Simulation summary

compound & space group & system & theory & remark & result \\
\hline
Ta3NbAs3P & C2 & +0.8% biaxial strain in the (001) plane & PET-MAD-S 1.6+D3(BJ) (machine-learned potential) & - & strain energy per atom 2.493 meV/atom; mean in-plane stress σ$_∥$ (positive = tensile) 2.972 GPa \\
PbSiGe$_6$ & Amm2 & -0.8% uniaxial strain along [010] & PBEsol+D3 & - & strain energy per atom 0.446 meV/atom; σ (uniaxial, tension positive) -0.799 GPa \\
SiC$_7$ & P$\bar{4}$3m & +0.8% biaxial strain in the (001) plane & MEAM (force field) & - & strain energy per atom 1.134 meV/atom; mean in-plane stress σ$_∥$ (positive = tensile) 3.768 GPa \\
beta-disodium disulfide & - & -0.5% biaxial strain in the (0001) plane & PET-OMat-S (machine-learned potential) & - & strain energy per atom 0.248 meV/atom; mean in-plane stress σ$_∥$ (positive = tensile) -0.354 GPa \\
Ru$_4$GeSi$_3$ & R3 & +0.75% uniaxial strain along [0001] & DFT (r2SCAN) & - & strain energy per atom 0.769 meV/atom; σ (uniaxial, tension positive) 2.499 GPa \\
tetragonal PbTiO3 & P4mm & -1.5% biaxial strain in the (110) plane & DFT-PBEsol & - & strain energy per atom 4.010 meV/atom; mean in-plane stress σ$_∥$ (positive = tensile) -3.158 GPa \\
In$_3$GaO$_6$ & R3 & -1% biaxial strain in the (0001) plane & DFT (r2SCAN) & - & strain energy per atom 2.964 meV/atom; mean in-plane stress σ$_∥$ (positive = tensile) -3.776 GPa \\
Hf4SeS3Te4 & - & sheet, +1% biaxial strain in its plane & DFT-PBEsol & - & strain energy per atom 1.744 meV/atom; mean normal membrane stress (tension positive) 0.767 N/m \\
Ba$_3$B$_6$Ge$_2$O$_{16}$ & P$\bar{1}$ & -2% biaxial strain in the (001) plane & PET-OMAD-S (machine-learned potential) & - & strain energy per atom 5.130 meV/atom; mean in-plane stress σ$_∥$ (positive = tensile) -3.682 GPa \\
Ru2FeSn & Fm-3m & +1.2% biaxial strain in the (001) plane & SevenNet-l3i5 (machine-learned potential) & - & strain energy per atom 1.625 meV/atom; mean in-plane stress σ$_∥$ (positive = tensile) 1.482 GPa \\
Al$_2$GeSiO$_7$ & Cm & -0.75% biaxial strain in the (001) plane & DFT-PBEsol & - & strain energy per atom 1.182 meV/atom; mean in-plane stress σ$_∥$ (positive = tensile) -2.130 GPa \\
4H-carborundum & - & +2.4% uniaxial strain along [1-100], other dimensions held & Vashishta (force field) & - & strain energy per atom 7.085 meV/atom; σ (uniaxial, tension positive) 8.874 GPa \\
BaHf2O6Sr & Amm2 & +2% equibiaxial strain in (001), other strain components zero & SevenNet-0 (machine-learned potential) & - & strain energy per atom 13.48 meV/atom; mean in-plane stress σ$_∥$ (positive = tensile) 7.109 GPa \\
niobium monophosphide (NbP) & I4$_1$md & -3% biaxial strain in the (001) plane & DFT-PBEsol & - & strain energy per atom 33.83 meV/atom; mean in-plane stress σ$_∥$ (positive = tensile) -11.76 GPa \\
Si$_2$CGe & P3m1 & +3% biaxial strain in the (0001) plane, other dimensions held & DFT-PBEsol & doubtful & strain energy per atom 19.42 meV/atom \\
LiLaPbP$_2$ & Pmmm & -0.75% uniaxial strain along [100] & PET-MAD-S 1.6 (machine-learned potential) & - & strain energy per atom 0.335 meV/atom; σ (uniaxial, tension positive) -0.678 GPa \\
silicon(IV) oxide (SiO$_2$) & C222$_1$ & -3% biaxial strain in the (100) plane & DFT-PBEsol & - & strain energy per atom 8.520 meV/atom; mean in-plane stress σ$_∥$ (positive = tensile) -2.627 GPa \\
Fe$_5$Ni$_3$ & C222 & +2% biaxial strain in the (001) plane, other dimensions held & EAM (force field) & doubtful: it relaxed to a cell whose proportions differ from the given one's by over 8% & strain energy per atom 14.30 meV/atom; mean in-plane stress σ$_∥$ (positive = tensile) 9.599 GPa \\
GeScSbSe$_4$ & I$\bar{4}$m2 & +2.4% uniaxial strain along [001] & DFT (r2SCAN) & - & strain energy per atom 4.899 meV/atom; σ (uniaxial, tension positive) 2.502 GPa \\
6H-cadmium diiodide & P$\bar{3}$m1 & -1.5% biaxial strain in the (0001) plane & PBE+D3(BJ) & - & strain energy per atom 2.659 meV/atom; mean in-plane stress σ$_∥$ (positive = tensile) -0.806 GPa \\
BaSrNb$_2$O$_6$ & P4/mmm & +3% biaxial strain in the (100) plane, other dimensions held & SevenNet-l3i5 (machine-learned potential) & - & strain energy per atom 29.57 meV/atom; mean in-plane stress σ$_∥$ (positive = tensile) 10.54 GPa \\
W$_3$MoO$_{12}$ & I4mm & -1.6% uniaxial strain along [110] & PET-OMAD-S (machine-learned potential) & - & strain energy per atom 2.244 meV/atom; σ (uniaxial, tension positive) -3.155 GPa \\
Ta$_3$VO$_{10}$ & Pm & +1.5% biaxial strain in the (100) plane & DFT-PBEsol & - & strain energy per atom 8.063 meV/atom; mean in-plane stress σ$_∥$ (positive = tensile) 6.392 GPa \\
Rb2Mg8YLuSb8 & C2/m & -1% biaxial strain in the (001) plane & DFT-PBEsol & - & strain energy per atom 1.422 meV/atom; mean in-plane stress σ$_∥$ (positive = tensile) -0.787 GPa \\
HfO2 & P42/nmc & +1% uniaxial strain along [001] & DFT-PBE & - & strain energy per atom 0.908 meV/atom; σ (uniaxial, tension positive) 2.592 GPa \\
NaLiTaNbO$_6$ & R3 & +2.4% biaxial strain in the (0001) plane & DFT-PBE & - & strain energy per atom 7.316 meV/atom; mean in-plane stress σ$_∥$ (positive = tensile) 4.276 GPa \\
cubic CsO$_4$Cl & - & +2.4% biaxial strain in the (001) plane & DFT-PBE & - & strain energy per atom 0.729 meV/atom; mean in-plane stress σ$_∥$ (positive = tensile) 0.450 GPa \\
SnGeSi$_2$O$_8$ & Imm2 & +2.4% biaxial strain in the (100) plane & DFT-PBEsol & doubtful & strain energy per atom 19.47 meV/atom \\
Cs4SnS4 & P-43m & +0.75% uniaxial strain along [110] & DFT-PBE & - & strain energy per atom 0.061 meV/atom; σ (uniaxial, tension positive) 0.087 GPa \\
In$_5$Ga$_3$P$_3$Sb$_5$ & Pm & -1.2% biaxial strain in the (100) plane & DFT (r2SCAN) & - & strain energy per atom 2.630 meV/atom; mean in-plane stress σ$_∥$ (positive = tensile) -1.185 GPa \\
tungsten(IV) sulfide (WS$_2$) & - & 2D form, +1.6% biaxial strain in its plane & PET-OMat-S (machine-learned potential) & - & strain energy per atom 7.627 meV/atom; mean normal membrane stress (tension positive) 2.543 N/m \\
Cr3Fe3Ni2C2 & P-4m2 & -1.6% uniaxial strain along [110] & PET-OMat-S (machine-learned potential) & - & strain energy per atom 1.770 meV/atom; σ (uniaxial, tension positive) -3.465 GPa \\